Calculated properties

Within PBEsol, rhombohedral GeHfO3 (R3m) (remark: without LO-TO splitting) is found to have a highest phonon wavenumber at q = 0 (without LO–TO splitting) of 652 cm-1. PbSnSSe (R3m) (at 2 GPa) was studied in r²SCAN, where its lattice constant a equals 4.193 Å, its lattice constant c equals 41.09 Å, its volumetric mass density equals 6.959 g/cm^3, its mean nearest-neighbour (NN) spacing equals 2.938 Å, its minimum first-shell distance around Pb equals 2.939 Å and its largest Pb–ligand distance in the first coordination shell equals 3.025 Å.